Calculated properties

CoSn₂ (I4/mcm) | AM05 (remark: doubtful: it includes the strain energy of another functional's geometry) | formation energy per atom: -0.16 eV atom⁻¹
Hf₆AlAs₂ (P-62m) | TM (remark: doubtful: it includes the strain energy of another functional's geometry) | formation energy per atom: -0.69 eV atom⁻¹
Ru₉Ir₅ (P3m1) | vdW-DF-C09 (remark: doubtful: it includes the strain energy of another functional's geometry) | formation energy per atom: -0.01 eV atom⁻¹
Sn₃Cl₈ (P2₁/c) | HSE06 hybrid DFT (remark: doubtful: it includes the strain energy of another functional's geometry) | formation energy per atom: -0.98 eV atom⁻¹
Pt₄S₂Se₃Te₃ (Pm) | vdW-DF3-opt2 (remark: doubtful: it includes the strain energy of another functional's geometry) | formation energy per atom: -0.35 eV atom⁻¹
Nb₃SiN (Cmcm) | r2SCAN meta-GGA | formation energy per atom: -0.93 eV atom⁻¹
Ta3Sn (Pm-3n) | r2SCAN meta-GGA | formation energy per atom: -0.08 eV atom⁻¹
Sr₄NbSb₃O₁₄ (Cm) | DFT-LDA (remark: doubtful: it includes the strain energy of another functional's geometry) | formation energy per atom: -2.57 eV atom⁻¹
Ca₂InGaPN (Imm2) | AM05 (remark: doubtful: it includes the strain energy of another functional's geometry) | formation energy per atom: -0.66 eV atom⁻¹
Sc₃Ga (Pm-3m) | HSE06 hybrid DFT | formation energy per atom: -0.31 eV atom⁻¹
Zr₂Mo₃Ge₄ (P2₁/c) | PET-OMat-S (machine-learned potential) | formation energy per atom: -0.46 eV atom⁻¹
Ge₃Sn₅ (I-42m) | SevenNet-l3i5 (machine-learned potential) | formation energy per atom: 0.02 eV atom⁻¹
Sc₂In₂GaN₅ (C2/m) | HSE06 hybrid DFT (remark: doubtful: it includes the strain energy of another functional's geometry) | formation energy per atom: -0.69 eV atom⁻¹
Sc₂NS (P6₃/mmc) | r2SCAN+D3(BJ) | formation energy per atom: -2.24 eV atom⁻¹
Mg5In4Al (P4/mmm) | PET-OMAD-S (machine-learned potential) | formation energy per atom: -0.09 eV atom⁻¹
TiTaWAl (P4mm) | DFT-LDA (remark: doubtful: it includes the strain energy of another functional's geometry) | formation energy per atom: -0.21 eV atom⁻¹
Ti₆V₂CN₃ (Cm) | DFT-LDA (remark: doubtful: it includes the strain energy of another functional's geometry) | formation energy per atom: -1.28 eV atom⁻¹
Zr6SnGeSi2 (Amm2) | DFT (PBEsol) | formation energy per atom: -0.84 eV atom⁻¹
ZrSn₂S₅Se (Cm), two-dimensional crystal, 1 layer | r2SCAN+D3(BJ) | formation energy per atom: -0.87 eV atom⁻¹
K₂SCl₆ (C2/m) | PET-OMAD-S (machine-learned potential) | formation energy per atom: -1.07 eV atom⁻¹
RuOs₃P₂O₁₀ (C2/m) | N12 (remark: doubtful: it includes the strain energy of another functional's geometry) | formation energy per atom: -0.98 eV atom⁻¹
AlB2P2As (C2) | vdW-DF3-opt1 (remark: doubtful: it includes the strain energy of another functional's geometry) | formation energy per atom: -0.21 eV atom⁻¹
chalcopyrite AgAlSe₂ | MACE-MPA-0+D3(BJ) (machine-learned potential) | formation energy per atom: -0.59 eV atom⁻¹
A15 W₃Si | MS2 | formation energy per atom: -0.03 eV atom⁻¹